DFT results

Compound  Symmetry  Theory  Bulk modulus [GPa]
ordered Ba0.5Ca0.5MgSn  P-3m1, #164  r2SCAN  37
Mn(SO4)2  R3, #146  r2SCAN+U  53